the decomposition of surface-bound CH3I to surface-bound CH3 and iodine adatom on Rh(111) was studied in harmonic transition-state theory on r²SCAN+rVV10//rev-vdW-DF2 (remark: the same calculation in rev-vdW-DF2 missed its lab check on barriers; the slab's lower magnetic state isn't used), where its log10 k_fwd (s⁻¹) at 200 °C equals 8.9, its log10 k_fwd (s⁻¹) at 300 °C equals 9.5, its log10 k_fwd (s⁻¹) at 400 °C equals 9.9, its common logarithm of the rate constant of the back reaction in s⁻¹ per site, at 300 °C and unit coverages equals -4.4 and its reactive sticking coefficient at 300 °C (log10) equals 0.0.
Within harmonic transition-state theory on RPBE//rev-vdW-DF2, Si3H8* → SiH3SiH2* + SiH3* on the Ni/Si-terminated NiSi(010) surface (b < a < c) (remark: an adsorbate has partly split) is found to have a log10 k_fwd (s⁻¹) at 200 °C of 4.0, a log10 k_fwd (s⁻¹) at 300 °C of 5.4 and a log10 k_fwd (s⁻¹) at 400 °C of 6.3.